At the DFT-r2SCAN level, KTlHgSnTe4 (I222) shows a crystallographic density Dx of 6.479 g cm⁻³, an average nearest-neighbour interatomic distance of 3.013 Å, an a of 7.360 Å, a unit-cell edge length b of 8.593 Å, a unit-cell parameter c of 8.698 Å and a Tl–neighbour distance averaged over the 10 closest atoms of 3.678 Å.
According to DFT-PBEsol, NaHS (Pmc2_1, #26) has a crystallographic density Dx of 1.434 g cm⁻³, an average nearest-neighbour interatomic distance of 1.836 Å, an a of 7.331 Å, a unit-cell edge length b of 4.212 Å, a unit-cell parameter c of 8.410 Å and a Na–neighbour distance averaged over the 8 closest atoms of 2.984 Å. In the lab, NaHS (rhombohedral, R-3m) shows a density of 1.79 g/cm³.